Computed values

When K5PS4Cl2 in Amm2 is calculated with r²SCAN, the mass density is 1.919 g/cm3, the average nearest-neighbor distance is 2.658 angstrom, the a is 9.323 angstrom, the unit cell dimension b is 10.57 angstrom, the c is 7.476 angstrom and the K-site bond distance averaged over the first neighbor shell is 3.117 angstrom.
We ran PBE on orthorhombic WMoO6 in Amm2 and found that its conduction-band effective mass is 0.47 mₑ.
We ran PET-OMat-S+D3(BJ) (machine-learned potential) on rhombohedral ZnZrI6 in R3 and found that its C44 is 6.68 GPa.
We ran EAM (force field) on FeCo2Pd in C2/m and found that its lowest zone-centre optic mode frequency (negative when imaginary) is 26.09 cm⁻¹.